Simulation summary

Calculations on MgY2Ni9 (R3m) (+1.5% biaxial strain in the (10-10) plane) with HSE06 yield a net spin moment of 0.28 μB per atom.
With PBEsol, we obtain for C1 Mo1 W1 (Pca2₁) (+1.6% uniaxial strain along [001], other dimensions held) a D(E) averaged from about 0.4 eV below to about 0.4 eV above E_F of 0.525 states/eV per atom, a strain energy per atom of 4.728 meV atom⁻¹ and a uniaxial stress (+ tensile, − compressive) of 8.443 GPa.
Calculations on Ca6Mg2N (Fm-3m) with BEEF-vdW yield a ΔH_f of -0.31 eV/atom.
With r2SCAN, we obtain for Co1 Ga1 Ni2 (P4/mmm) a VRH Poisson's ratio of 0.307.
Calculations on As1 B1 P1 Sb1 (R3m) with vdW-DF-C09 yield a D(E) averaged from about 0.2 eV below to about 0.2 eV above E_F of 0.233 states/eV per atom and an average band velocity magnitude at E_F of 12.62 10⁵ m/s.
Calculations on Ge3S2Te4 (P3m1) (at 3 GPa) with HSE06 yield a calculated electronic band gap of 0.00 eV.
With rVV10, we obtain for C₈H₆N₂O₂Se₄ (P1̄) a V/N of 13.0 Å³/atom.
Calculations on Co4 Fe1 Sn5 (P4/mmm) with PBEsol yield a D(E) averaged from about 0.2 eV below to about 0.2 eV above E_F of 0.791 states/eV per atom and a spin polarisation near the Fermi level of -41.66 %.
Calculations on Au1 F6 Zr1 (Fm3̄m) with r2SCAN (remark: doubtful) yield an average nearest-neighbor distance of 2.042 Å, a length of lattice vector a of 8.520 Å and an average nearest-neighbor distance at the 6-coordinate Zr site of 2.013 Å.
Calculations on In2 Mg5 Pd1 (I4/mmm) with mBEEF (remark: doubtful) yield a D(E) averaged from about 0.2 eV below to about 0.2 eV above E_F of 0.315 states/eV per atom.
With r2SCAN, we obtain for rhenium triboride (R3̄m) (+3% biaxial strain in the (0001) plane) a length of lattice vector a of 5.331 Å, a unit-cell parameter c of 9.173 Å, a density of 9.648 g/cm^3, an average nearest-neighbor distance of 1.869 Å, a shortest B–X distance (X in the first shell) of 1.747 Å and a maximum first-shell bond length around boron of 1.836 Å.
With r2SCAN, we obtain for As1 Cu3 Se4 (P4̄3m) (-3% uniaxial strain along [001]) a D(E) averaged from about 0.2 eV below to about 0.2 eV above E_F of 0.372 states/eV per atom, a strain energy per atom of 2.621 meV atom⁻¹ and a uniaxial stress (+ tensile, − compressive) of -1.193 GPa.
Calculations on CO2 (C2/c) (at 1.5 GPa) with r2SCAN yield a calculated electronic band gap of 7.19 eV.
Calculations on cadmium hafnate (R3) (R3 order with 88% unlike pairs) with LDA (remark: doubtful: it includes the strain energy of another functional's geometry) yield a ΔH_f of -2.97 eV/atom.
Calculations on Hf4 Mo1 (R3̄m) with WC yield a D(E) averaged from about 0.2 eV below to about 0.2 eV above E_F of 0.891 states/eV per atom, a G_H of 51.14 GPa, a Young's modulus E in the Hill approximation of 136.1 GPa, a C11 of 203.5 GPa, a C12 of 99.06 GPa and a C13 of 90.31 GPa.
Calculations on NaBaVF6 (P312) (+1% biaxial strain in the (0001) plane) with HSE06 yield a largest on-site spin moment of 1.870 μB, a strain energy per atom of 0.492 meV atom⁻¹ and an average in-plane normal stress (+ tensile, − compressive) of 0.669 GPa.
With SG4, we obtain for Mg3Hg3Se5Te (P3m1) (on the lattice of Cd3Hg3Se5Te) a B_0 of 39 GPa.
Calculations on Mn3Pt (P63/mmc) with PBEsol+DMFT yield a largest local d moment surviving at long times in the paramagnet of 0.254 μB, a largest instantaneous d-shell moment m_inst of 2.072 μB and a ratio of the quasiparticle effective mass to the band mass of 1.439.
Calculations on Ge1 O8 Sn3 (Immm) (-2.4% biaxial strain in the (001) plane) with HSE06 (remark: doubtful: two programs disagree under PBEsol) yield a strain energy per atom of 27.32 meV atom⁻¹.
Calculations on Rh2CoGe (I4/mmm) with PBEsol yield a net spin moment of 0.53 μB per atom.
Calculations on Al2 As6 Ga1 In3 (Cm) (+2.4% biaxial strain in the (001) plane) with TASK yield a conduction-band effective mass of 0.09 mₑ.
Calculations on Pb1 Se1 Te1 Zn1 (Cc) with r2SCAN (remark: doubtful: this method may have relaxed the cell to another structure than the given one) yield a harmonic average of the effective mass of holes over crystal directions of 0.491 mₑ.
With LDA, we obtain for Al1 K1 Se2 (I4̄2d) (at 6 GPa) a V/N of 22.7 Å³/atom.
Calculations on Ni1 Ru7 (Fm3̄m) with PBEsol yield a ΔH_f of 0.16 eV/atom.
With r2SCAN, we obtain for Na4SrCO (P-6m2) a density of 2.365 g/cm^3, an average nearest-neighbor distance of 2.402 Å, a length of lattice vector a of 4.669 Å, a unit-cell parameter c of 7.719 Å and an average nearest-neighbor distance at the 2-coordinate O site of 2.193 Å.
With PET-OMat-S (machine-learned potential), we obtain for LuSeO3F (P-1) (-1.5% biaxial strain in the (001) plane) (remark: doubtful) a strain energy per atom of 4.084 meV atom⁻¹ and an average in-plane normal stress (+ tensile, − compressive) of -2.411 GPa.
With rev-vdW-DF2, we obtain for Pt2 Se10 Sn2 Ta1 (C2/m) a V/N of 23.5 Å³/atom.
Calculations on La2 Os1 Rh1 Si4 (Amm2) with r2SCAN yield a V/N of 19.1 Å³/atom.
With r2SCAN+D3(BJ), we obtain for S (P21/c) (-1% biaxial strain in the (010) plane) (remark: doubtful) a harmonic average of the effective mass of holes over crystal directions of 1.665 mₑ.
Calculations on Cl2 Cr1 F4 La1 (I4/mmm) (spins alternating (101) planes) with r2SCAN yield a largest on-site spin moment of 2.539 μB and an E − E(FM start) of -1.24 meV per Cr atom.
Calculations on As2 O1 Sc2 Tl2 (I4/mmm) with rev-vdW-DF2 yield a ΔH_f of -1.28 eV/atom.
With PBEsol, we obtain for Cd1 S1 Se1 Zn1 (R3m) (remark: without LO-TO splitting) a maximum zone-center phonon frequency (no LO-TO splitting) of 299 1/cm.